First-principles data

LAK on r2SCAN geometries gives an In atom (with a share of the trapped electrons; neighbours O at 2.19, 2.24, 2.28 and 2.38 Å; nearest metal In at 2.81 Å; 2.91 Å from the defect) at interstitial H (charge -1; as a hydroxyl; nearest metals Zn at 2.4 Å, In at 2.6 Å, In at 2.9 Å, In at 3.0 Å and In at 3.0 Å) in In-Zn-O in the amorphous phase (In:Zn at. ratio 5:1) (remark: such values missed their lab check, which had only other elements; a learned potential made the glass; the structure isn't a minimum in HSE06; it may ionize in a larger cell; metals trap two of the electrons, and in HSE06 such forms are almost never as stable as charge +1; includes a lasting rearrangement of the glass) a ¹¹⁵In quadrupolar coupling constant C_Q of -252 MHz and an asymmetry parameter η of the electric field gradient tensor of 0.53.

DFT-r2SCAN gives an In atom (bonded to 6 O; 3.16 Å from the defect) at an O vacancy holding two H (charge 0; as two H on metals; the missing O was bonded to 2 In and 2 Ga; nearest metals Ga at 1.6 Å, Ga at 1.9 Å, In at 2.9 Å, In at 3.4 Å and In at 3.5 Å) in amorphous InGaZnO_x (In/Ga/Zn molar ratio 3/2/1) (remark: such values missed their lab check, which had only other elements; a learned potential made the glass; includes a lasting rearrangement of the glass) a ¹¹⁵In quadrupolar coupling constant C_Q of -136 MHz and an asymmetry parameter η of the electric field gradient tensor of 0.71.

LAK on r2SCAN geometries gives an In atom (bonded to 5 O; 3.53 Å from the defect) at an O vacancy holding two H (charge 0; as two H on metals; the missing O was bonded to 4 In; nearest metals In at 2.0 Å, In at 2.2 Å, In at 2.3 Å, In at 2.4 Å and In at 3.3 Å) in non-crystalline In$_{2}$O$_{3}$ (remark: such values missed their lab check, which had only other elements; a learned potential made the glass) a ¹¹⁵In quadrupolar coupling constant C_Q of 237 MHz.

LAK on r2SCAN geometries predicts that an In atom (bonded to 5 O; 3.97 Å from the defect) at an O vacancy (charge +2; the missing O was bonded to 3 In and 1 Ga; nearest metals In at 2.4 Å, Ga at 2.5 Å, In at 2.5 Å, In at 2.6 Å and Ga at 3.3 Å) in In-Ga-O in the amorphous phase (In:Ga at. ratio 2:1) (remark: such values missed their lab check, which had only other elements; a learned potential made the glass; includes a lasting rearrangement of the glass) has a ¹¹⁵In quadrupolar coupling constant C_Q of -276 MHz.

DFT-r2SCAN predicts that an In atom (bonded to 4 O; to 5 O without the defect; 2.69 Å from the defect) at an O vacancy holding one H (charge +1; as H on metal; the missing O was bonded to 2 In, 1 Ga and 1 Zn; nearest metals Ga at 1.9 Å, In at 2.3 Å, Zn at 2.5 Å, In at 2.7 Å and In at 3.9 Å) in amorphous InGaZnO_x (In/Ga/Zn molar ratio 4/1/1) (remark: such values missed their lab check, which had only other elements; a learned potential made the glass) has a ¹¹⁵In quadrupolar coupling constant C_Q of 278 MHz and an asymmetry parameter η of the electric field gradient tensor of 0.73.